Al2Nb2Ti3C3 [R-3m, #166], neutral vacant Ti site (Va_Ti) (6-fold site), 40-atom cell
functional: HSE06
density of states within about 0.4 eV of the Fermi level: 0.245 states/eV per atom

β1-AlCu3, Cr atom occupying a Cu lattice site (Cr_Cu) (next to 4 Al and 4 Cu), 1 in 24
functional: AM05
density of states within about 0.4 eV of the Fermi level: 0.320 states/eV per atom
spin polarisation near the Fermi level: -14.62 %
largest spin moment on one atom: 2.820 μB